AuGaTe₂ (space group I4̄2d, tetragonal), using the AgGaTe₂ cell parameters; PBEsol (remark: without LO-TO splitting); highest-frequency Γ mode without LO–TO splitting 198 cm^-1
ScRuCoIn (space group F4̄3m, cubic); PBEsol; density of states within about 0.2 eV of the Fermi energy 1.197 states/eV per atom; mean Fermi velocity ⟨vF⟩ 2.373 10⁵ m/s; arithmetic mean of the Voigt and Reuss shear moduli 65.56 GPa; E_Hill 173.1 GPa; C11 228.6 GPa; C12 125.9 GPa